Computed values

1T-ZrTe2 (P-3m1); rVV10; density of states within about 0.4 eV of the Fermi level: 0.350 states/eV per atom
Hf5IrNi2 (Fmmm, no. 69), point defect V_Hf⁰ (15-fold site), 32-atom host supercell; r²SCAN+rVV10; density of states within about 0.4 eV of the Fermi level: 0.913 states/eV per atom
Fe2Ni7 (P-62m, no. 189), point defect V_Ni⁰ (11-fold site), 27-atom host supercell; r2SCAN meta-GGA; density of states within about 0.4 eV of the Fermi level: 0.892 states/eV per atom; spin polarisation near the Fermi level: -66.94 %; net spin moment of the cell: 30.77 μB; largest spin moment on one atom: 3.022 μB
MgYNiCu (F-43m); HSE06 hybrid DFT; density of states within about 0.4 eV of the Fermi level: 0.542 states/eV per atom